Simulation summary

When Na2CdBr4 [Cmmm] is calculated with DFT-PBEsol, the Debye temperature from elastic wave velocities is 163.7 K.

When La2Au3Ga [Pmm2] is calculated with DFT-HSE06, the Debye temperature from elastic wave velocities is 181.7 K.